Crystal, Symmetry, Method, Site moments (Mn) [μB]
MnPd8Zn2, Immm, r2SCAN, 4.15